When In4Si3GeO14 (space group R-3m, rhombohedral) is calculated with mBJ, the hole mass (harmonic mean over directions) is 3.629 m_e.
We ran DFT (r2SCAN) on epsilon-Co3N (non-spin-polarized) and found that its density of states within about 0.2 eV of the Fermi level is 1.662 states/eV per atom and its energy relative to the ferromagnetic start is 157.7 meV per Co atom.
When V2Ta2Si4As3P (space group I4mm, tetragonal) is calculated with hybrid DFT (HSE06), the formation energy is -0.58 eV per atom.
We ran BEEF-vdW on scandium ruthenium antimonide (Sc3Ru4Sb) (space group R-3m, rhombohedral) and found that its formation energy is -0.57 eV per atom.
When Rh3Pt4 intermetallic (space group Immm, orthorhombic) (pressure: 8 GPa) is calculated with DFT (PBEsol), the volume is 14.0 Å³ per atom.
We ran DFT (r2SCAN) on Rb2TiBrCl5 (space group I4mm) (+2.25% uniaxial strain along [110], other dimensions held) and found that its energy relative to the unstrained cell is 0.488 meV/atom and its uniaxial stress, positive in tension is 0.466 GPa.
When chalcopyrite AlCuS2 is calculated with hybrid DFT (HSE06), the computed band gap is 3.19 eV. In experiments on it, the band gap is 3.5 eV (chalcopyrite).
We ran DFT (PBEsol) on Sc3Mn2Pd intermetallic (space group P4/mmm, tetragonal) and found that its density is 5.953 g/cm³, its mean distance to the nearest neighbour is 2.750 Å, its lattice constant a is 3.248 Å and its mean distance from the Sc site to its first shell of neighbours is 2.938 Å.
We ran DFT (r2SCAN) on Hf3TaP4 (space group P3m1) and found that its volume is 17.4 Å³ per atom.
When SnCs2Cl2At2 (space group I4/mmm, tetragonal) is calculated with DFT (r2SCAN), the mean electron effective mass is 0.29 electron masses.
We ran DFT (PBEsol) on potassium bismuth hafnium oxide (KBiHf2O6) (space group R3, rhombohedral) and found that its volume is 13.9 Å³ per atom.
When PdCuAu6 intermetallic (space group I4/mmm, tetragonal) is calculated with EAM (force field), the shear modulus (Hill average) is 33.70 GPa, the Young's modulus (Hill average) is 94.70 GPa, the elastic constant C11 is 191.9 GPa, the elastic constant C12 is 152.4 GPa, the elastic constant C13 is 154.6 GPa and the elastic constant C33 is 187.0 GPa.
We ran DFT (PBEsol) on half-Heusler BiNiEr and found that its elastic Debye temperature is 242.6 K.
When tantalum nitride (Ta2N) (space group P-31m, trigonal) (uniaxial strain ∥ [1-100]: -1.2%) is calculated with r2SCAN+SOC, the density of states within about 0.2 eV of the Fermi level is 0.333 states/eV per atom, the energy relative to the unstrained cell is 2.133 meV/atom and the uniaxial stress, positive in tension is -4.338 GPa.
We ran DFT (PBEsol) on Na3SeO4F (space group I4/mcm, tetragonal) and found that its volume is 12.9 Å³ per atom.
We ran DFT (PBEsol) on manganese oxide (MnO2) (space group Pnnm, orthorhombic) (+1.5% (001) biaxial strain) and found that its computed band gap is 0.00 eV. Experiment gives unstrained MnO2 (β) a band gap of 0.26 eV (thermal gap from intrinsic conduction, intrinsic conductivity vs temperature).
When copper mercury gallium sulfide (CuHg2GaS4) (space group I-42m, tetragonal) is calculated with PET-MAD-S 1.6 (machine-learned potential), the bulk modulus is 66 GPa.
When calcium aluminum tin oxide (CaAl2SnO6) (space group P-3m1, trigonal) is calculated with HSE06+D3, the elastic constant C33 is 269.8 GPa, the elastic constant C44 is 108.1 GPa and the Poisson's ratio (Hill average) is 0.331.
We ran hybrid DFT (HSE06) on cobalt boride (Co2B) (space group I4/mcm, tetragonal) (-1.2% (001) biaxial strain) and found that its computed band gap is 0.00 eV. Experiment gives unstrained Co2B (I4/mcm) a band gap of 0 eV (a metal, no gap).
We ran DFT (r2SCAN) on lithium lutetium nickel germanide (LiLuNiGe) (space group F-43m, cubic) and found that its elastic constant C44 is 68.59 GPa, its Poisson's ratio (Hill average) is 0.259, its longitudinal speed of sound in a polycrystal is 4.591 km/s, its transverse speed of sound in a polycrystal is 2.620 km/s and its elastic Debye temperature is 354.3 K.
We ran PET-OMAD-S (machine-learned potential) on Ta3AgAu intermetallic (space group Cm, monoclinic) and found that its shear modulus (Hill average) is 61.57 GPa, its Young's modulus (Hill average) is 166.0 GPa, its highest zone-centre vibration of the computed cell is 182.8 cm⁻¹, its energy relative to the I4mm order is -1.361 meV/atom, its Poisson's ratio (Hill average) is 0.348 and its longitudinal speed of sound in a polycrystal is 4.017 km/s.
We ran DFT-LDA on ScPd intermetallic (space group Cmmm, orthorhombic) and found that its density of states within about 0.4 eV of the Fermi level is 0.717 states/eV per atom.
When ZrNbAg6 intermetallic (space group Amm2, orthorhombic) is calculated with hybrid DFT (HSE06), the computed band gap is 0.00 eV.
We ran DFT (r2SCAN) on palladium sulfide (Pd5S) (space group C2/m, monoclinic) and found that its volume is 14.9 Å³ per atom.